Simulation summary

tetragonal ZrTaIr2SnSb [P-4m2, #115] | r2SCAN | D_calc: 12.13 g/cm^3 | decomposition energy (negative if stable): 15 meV atom⁻¹ | crystal binding energy relative to isolated atoms: 6.47 eV/atom